Calculated properties

compound; space group; system; theory; result; observed
Ge2MnSe4(1 0 0) surface; No. 62; -; r2SCAN meta-GGA; γ_surf 0.09 J m⁻²; -
A15 AlMo3(1 0 0) surface; -; -; r2SCAN meta-GGA; electron work function 4.28 eV; -
ScTeBr; Pmmn; -; rev-vdW-DF2; calculated energy band gap 0.46 eV; -
B2CoO6Sn; No. 148; -; r2SCAN+U; E_form -2.21 eV atom⁻¹; -
RuSi31B16P16; C2; -; r2SCAN meta-GGA; magnetization M 0.00 μB/atom; -
Mo4V4W3; No. 12; -; r2SCAN meta-GGA; volume 14.8 Å^3/atom; -
Fe4K4O20P5; No. 9; -; r2SCAN+U; "maximum local moment m_max 3.95 Bohr magnetons; saturation magnetisation μ_0M_s 0.00 T; ferromagnetic stabilization energy relative to the lowest competing magnetic order -13 meV per magnetic atom"; -
NZnZr3(0 1 0) surface; No. 63; -; DFT-LDA; electron work function 4.13 eV; -
Al3Dy; No. 221; -; r2SCAN meta-GGA; volume 18.9 Å^3/atom; -
monoclinic Cu2GeS3; -; -; r2SCAN meta-GGA; r2SCAN electronic dielectric constant 11.52; -
Ga8PdSc2; No. 123; neutral Sc vacancy defect; r2SCAN meta-GGA; ΔM_tot per vacancy 0.00 Bohr magnetons; -
AsCu3Se4; No. 31; -; r2SCAN meta-GGA; "mass per unit volume 5.66 g/cc; decomposition energy ΔE_d (compound minus competing phases) 8 meV/atom; cohesive energy of the solid 3.27 eV atom⁻¹; density of states at the Fermi level 0.17 per eV per atom"; AsCu3Se4 (I-42m): density 5.74 g/cm³ (298 K, pycnometric)
Hf4N6Sr; No. 12; -; r2SCAN meta-GGA; E_form -1.79 eV atom⁻¹; -
Nd2Te5; No. 63; -; r2SCAN+D4; "mass per unit volume 7.03 g/cc; decomposition energy ΔE_d (compound minus competing phases) 2 meV/atom; density of states at the Fermi level 0.16 per eV per atom"; -
N3Ta2(1 0 -1) surface; No. 11; -; r2SCAN meta-GGA; γ_surf 1.18 J m⁻²; -
mitrofanovite Pt3Te4; -; -; r2SCAN+rVV10; bulk modulus 65 GPa; -